crystal; space group; system; method; remark; result
sodium scandium sulfide (NaScS2); R-3m; -; PBEsol; -; "lowest Γ-point phonon frequency excluding acoustic modes (imaginary reported as negative) 142.3 cm-1; orientationally averaged electronic relative permittivity ε_r,∞ 6.276; zero-frequency electronic refractive index (directional average) 2.505; birefringence n_∥ − n_⊥ relative to the optic axis -0.484"
Mn-Co-Pt compound Mn4Co3Pt; P4/mmm; -; PET-OMat-S (machine-learned potential); -; lowest Γ-point phonon frequency excluding acoustic modes (imaginary reported as negative) 82.38 cm-1
Ba3Zn2Sn4; C2/m; -; PBEsol; -; lowest Γ-point phonon frequency excluding acoustic modes (imaginary reported as negative) 35.32 cm-1
Er-Pt-In compound Er2Pt2In; P4/mbm; -; SevenNet-0 (machine-learned potential); -; lowest Γ-point phonon frequency excluding acoustic modes (imaginary reported as negative) 37.30 cm-1
cadmium mercury zinc telluride (CdHg3Zn4Te8); P3m1; -; PBEsol; -; lowest Γ-point phonon frequency excluding acoustic modes (imaginary reported as negative) 14.35 cm-1
Rh-Pt compound Rh5Pt; Cmmm; -; PBEsol; -; lowest Γ-point phonon frequency excluding acoustic modes (imaginary reported as negative) 138.0 cm-1
NbCoSi; P-62m; -; SevenNet-0 (machine-learned potential); doubtful: it relaxed to a cell whose proportions differ from the given one's by over 8%; lowest Γ-point phonon frequency excluding acoustic modes (imaginary reported as negative) 98.97 cm-1
Li2SiTeO6; R3; -; PBE0+SOC; -; lowest Γ-point phonon frequency excluding acoustic modes (imaginary reported as negative) 217.7 cm-1
Co3FeNi4; Cm; -; PET-OMat-S (machine-learned potential); -; lowest Γ-point phonon frequency excluding acoustic modes (imaginary reported as negative) 98.84 cm-1
Ca3CePd4; P4/mmm; -; MACE-MPA-0 (machine-learned potential); -; lowest Γ-point phonon frequency excluding acoustic modes (imaginary reported as negative) 40.48 cm-1
TiNiAgAl; F-43m; -; vdW-DF-cx; -; lowest Γ-point phonon frequency excluding acoustic modes (imaginary reported as negative) 169.7 cm-1
Pb2SSe; -; 2D slab; PET-OMat-S (machine-learned potential); -; lowest Γ-point phonon frequency excluding acoustic modes (imaginary reported as negative) 32.33 cm-1
calcium scandium silver germanide (Ca2ScAg4Ge3); P-4m2; -; MACE-MPA-0 (machine-learned potential); -; lowest Γ-point phonon frequency excluding acoustic modes (imaginary reported as negative) 45.47 cm-1
cadmium mercury zinc sulfide (CdHg2ZnS4); P3m1; -; optPBE-vdW; -; lowest Γ-point phonon frequency excluding acoustic modes (imaginary reported as negative) 18.85 cm-1
Li2HfF6; P-31m; at 6 GPa; PBEsol; -; "lowest Γ-point phonon frequency excluding acoustic modes (imaginary reported as negative) 141.0 cm-1; orientationally averaged electronic relative permittivity ε_r,∞ 2.401; zero-frequency electronic refractive index (directional average) 1.549; birefringence n_∥ − n_⊥ relative to the optic axis 0.004"
uranium iridium boride (UIr3B2); P6/mmm; +1.5% uniaxial deformation along [0001]; PBEsol; -; lowest Γ-point phonon frequency excluding acoustic modes (imaginary reported as negative) 71.21 cm-1
C14H10Br4FeS9; P-1; -; r2SCAN+D3(BJ); -; lowest Γ-point phonon frequency excluding acoustic modes (imaginary reported as negative) 15.84 cm-1
Lu2SSe2; Immm; -; PET-OMat-S (machine-learned potential); -; lowest Γ-point phonon frequency excluding acoustic modes (imaginary reported as negative) 66.43 cm-1
nickel gold silver antimonide (Ni2AuAgSb4); P2/m; -; PBEsol; -; lowest Γ-point phonon frequency excluding acoustic modes (imaginary reported as negative) 51.44 cm-1
C8H6I4; P-1; -; rVV10; -; lowest Γ-point phonon frequency excluding acoustic modes (imaginary reported as negative) 28.14 cm-1
Sn3C4Si3; Imm2; -; PET-OMAD-S (machine-learned potential); -; lowest Γ-point phonon frequency excluding acoustic modes (imaginary reported as negative) -25.31 cm-1
Co-Pd-Ni compound Co6PdNi5; Immm; -; MACE-MPA-0 (machine-learned potential); -; lowest Γ-point phonon frequency excluding acoustic modes (imaginary reported as negative) 128.5 cm-1
U-V compound UV2; Fd-3m; -; r2SCAN; -; lowest Γ-point phonon frequency excluding acoustic modes (imaginary reported as negative) 97.73 cm-1
MgZr3Ir2NiZn2; Amm2; -; PBEsol; -; lowest Γ-point phonon frequency excluding acoustic modes (imaginary reported as negative) 101.8 cm-1
Pb2BO3Br; P321; -; MACE-MPA-0 (machine-learned potential); -; lowest Γ-point phonon frequency excluding acoustic modes (imaginary reported as negative) 54.66 cm-1
La-Mg-In compound La4MgIn3; R-3m; -; PBEsol; -; lowest Γ-point phonon frequency excluding acoustic modes (imaginary reported as negative) 54.62 cm-1
Li2ZnBr2I2; P1; -; PBEsol; -; "lowest Γ-point phonon frequency excluding acoustic modes (imaginary reported as negative) 44.72 cm-1; orientationally averaged electronic relative permittivity ε_r,∞ 3.550; zero-frequency electronic refractive index (directional average) 1.884"
sodium calcium yttrium sulfide (Na3CaYS4); P-43m; with the lattice vectors of Na3CaYSe4; PBEsol; -; "lowest Γ-point phonon frequency excluding acoustic modes (imaginary reported as negative) 86.51 cm-1; orientationally averaged electronic relative permittivity ε_r,∞ 3.915; zero-frequency electronic refractive index (directional average) 1.979; birefringence n_∥ − n_⊥ relative to the optic axis 0.000"
potassium sodium iodide (KNa3I4); Cmmm; -; SevenNet-0 (machine-learned potential); -; lowest Γ-point phonon frequency excluding acoustic modes (imaginary reported as negative) 32.34 cm-1
CdHg5S2Te4; P3m1; -; Stillinger-Weber (force field); -; lowest Γ-point phonon frequency excluding acoustic modes (imaginary reported as negative) 20.44 cm-1
Fe-Co-Ni-Pd compound Fe3Co6Ni2Pd4; P1; -; PET-OMat-S (machine-learned potential); -; lowest Γ-point phonon frequency excluding acoustic modes (imaginary reported as negative) 43.56 cm-1
LaNiNb2O7Cl; P4/mmm; -; PET-OMat-S (machine-learned potential); -; lowest Γ-point phonon frequency excluding acoustic modes (imaginary reported as negative) -90.58 cm-1